Simulation summary

GeS (P6₃mc)
functional: revPBE
remark: doubtful: it includes the strain energy of another functional's geometry
formation energy from the elements: -0.12 eV per atom
experiment: GeS (orthorhombic, Pnma): formation enthalpy = -69 kJ/mol

Sm₂Fe₂In (P4/mbm)
functional: GGA-PBE
formation energy from the elements: -0.10 eV per atom

ordered NbMoGe₁.₅Si₂.₅ (Amm2)
functional: GGA-PBEsol
volume: 14.4 Å³ per atom

InGa2As3 (I-4m2), +1.6% biaxial strain in the (001) plane
functional: RPBE
lowest optical phonon frequency at Γ (imaginary shown as negative): 58.01 1/cm

Pt₃S₄Se₂ (P-3m1), +1.5% biaxial strain in the (0001) plane
functional: rVV10
a-axis length: 3.741 angstrom
c: 14.96 angstrom
crystallographic density Dx: 7.979 g/cm3
average nearest-neighbor distance: 2.486 angstrom
shortest center-to-vertex distance in the S coordination polyhedron: 2.463 angstrom
longest S–X distance (X = first-shell neighbor): 2.475 angstrom

ThCu₂Si₂ (I4/mmm)
functional: PET-OMat-S (machine-learned potential)
formation energy from the elements: -0.57 eV per atom

Pb2SnTiO6 (I4/m), +2% biaxial strain in the (100) plane, other dimensions held
functional: PET-MAD-S 1.6 (machine-learned potential)
elastic strain energy: 12.16 meV per atom
half-trace of the in-plane stress tensor (compression negative): 7.190 GPa

Mo₃ReS₈ (P-6m2), +2.4% biaxial strain in the (0001) plane
functional: GGA-PBEsol
remark: doubtful
D(E) averaged from about 0.4 eV below to about 0.4 eV above EF: 0.273 states/eV per atom